Computed values

## SrRu2GeSi (space group Fdd2)
PBE results
volumetric mass density: 6.41 g/cm3
formation energy ΔEcp relative to the most competing phases: -4 meV per atom
crystal binding energy relative to isolated atoms: 5.26 eV per atom
DOS at the Fermi level: 0.23 per eV per atom